Simulation summary

Formula & System & Method & Remark & Result \\
\hline
the aqueous cleavage of the Si-N bond of Si(NHSiH3)2(NH2)-NH2 (a cluster model of silicon nitride) by HF with H3PO4 & 3 further explicit waters, etchant at 1 mol/L, its parts already together, associative path & ωB97M-V/SMD//B3LYP-D4 & this method missed its lab check; ωB97M-V's Si-N barriers are far below those from measured etch rates & Gibbs free energy of activation ΔG‡ at 25 °C for the greatest climb from the reactants or any previously reached minimum 37.4 kJ/mol; log10 k (Eyring, per bond, k in s⁻¹, 25 °C, 1 M preassociated etchant) 6.2 \\
the aqueous cleavage of the Si-O bond of Si(OH)3-OH by water (helped by ethylenediamine) & 3 further explicit waters, etchant at 1 mol/L, an alternative to the lowest path found, associative path & ωB97M-V/SMD//B3LYP-D4 & this method missed its lab check & Gibbs free energy of activation ΔG‡ at 25 °C for the greatest climb from the reactants or any previously reached minimum 52.1 kJ/mol \\